First-principles data

At the MS1 level, a (010) film of CrIrNi (about 8 Å thick (on the ordered crystal's own axes), with W for the outermost Cr) shows a WF of 5.29 eV.

At the PBEsol level, a (010)-oriented monoclinic Ru1 Ta1 Ti4 surface in C2/m, monoclinic (film thickness 6.7 Å) shows a WF of 4.56 eV.

At the vdW-DF3-opt2 level, a slab cut parallel to the (001) plane of Ta2 W1 (thickness: approx. 10 Å) shows a WF of 4.28 eV.

At the HSE06 level, the (10-10) surface of Pd2AuAgSn4 in P-3m1 (10.8 Å film) shows a WF of 4.26 eV.

At the r2SCAN+SOC level, a (010)-oriented orthorhombic As4 Sc5 Se1 surface in Immm, orthorhombic (film thickness 10.8 Å) shows a WF of 3.75 eV.

At the SG4 level, a (001) film of Pb8Te (about 10 Å thick, with Ge for the outermost Pb) shows a WF of 4.44 eV.

According to EV93, a (11-20)-oriented trigonal Co2 Ge2 Ni1 Pd1 surface in P3m1, trigonal (film thickness 4.0 Å) has a WF of 4.05 eV.

According to HSE06, a (110)-oriented tetragonal ordered Ag2Te0.5Se2.5 surface in I4/m, tetragonal (film thickness 12.3 Å) has a WF of 5.10 eV.

At the HSE06 level, a (11-20)-oriented trigonal Mo5 Ta1 surface in P-3m1, trigonal (film thickness 6.7 Å) shows a WF of 4.78 eV.

At the BLYP level, a (100)-oriented monoclinic Au2 Pd6 Zr1 surface in C2/m, monoclinic (film thickness 16.8 Å) shows a WF of 4.36 eV.

At the PBEsol level, a slab cut parallel to the (10-10) plane of Co3 Nb2 Sn1 (approximately 9 Å thick, indexed in the ordered unit cell, with Pt on the outermost Co sites) shows a WF of 4.72 eV.

At the HSE06 level, a (101)-oriented tetragonal Al4 Ta2 Zr1 surface in I4/mmm, tetragonal (film thickness 4.2 Å) shows a WF of 4.54 eV.

At the N12 level, a (11-20)-oriented rhombohedral Ga1 O2 Pd1 surface in R-3m, rhombohedral (film thickness 13.2 Å) shows a WF of 4.53 eV.

According to PBEsol, a (110)-oriented tetragonal Cu2 Mo1 Ni1 surface in P4mm, tetragonal (film thickness 7.3 Å) has a WF of 4.54 eV.

According to r2SCAN, a (100) film of CaPt2Ga2 (about 8 Å thick (on the ordered crystal's own axes), with Ba for the outermost Ca) has a WF of 3.37 eV.

At the r2SCAN+D3(BJ)+SOC level, a (001)-oriented monoclinic Al1 Ca2 Ga1 Ir2 surface in C2/c, monoclinic (film thickness 4.2 Å) shows a WF of 2.99 eV.

According to r2SCAN+rVV10, a sheet of PdV2Te6 in C2/m (1 layer) has a WF of 5.06 eV.

At the r2SCAN level, a (11-20)-oriented rhombohedral Ca2 Cu1 Ni1 surface in R3m, rhombohedral (film thickness 6.1 Å) shows a WF of 3.27 eV.

According to PBEsol, the (110) surface of V3Mo2Ru in P4/mmm (4.3 Å film) has a WF of 4.58 eV.

At the PBEsol level, a slab cut parallel to the (110) plane of Ga1 Y1 Zr2 (approximately 8 Å thick, indexed in the ordered unit cell, with Ta on the outermost Zr sites) shows a WF of 3.47 eV.

According to r2SCAN, a slab cut parallel to the (100) plane of Ba1 Ge3 Pd1 (thickness of about 9 Å, with substitution of the outermost Pd by Pt) has a WF of 3.75 eV.

At the r2SCAN level, a (010)-oriented monoclinic C3 Si1 Ta3 Ti1 surface in Cm, monoclinic (film thickness 6.1 Å) shows a WF of 3.99 eV.

At the PBEsol level, a (100)-oriented tetragonal Ag3 Cu1 surface in P4/nmm, tetragonal (film thickness 7.1 Å) shows a WF of 4.33 eV.

At the PBEsol level, a (010)-oriented orthorhombic As2 W1 surface in Cmc2_1, orthorhombic (film thickness 11.7 Å) shows a WF of 4.85 eV.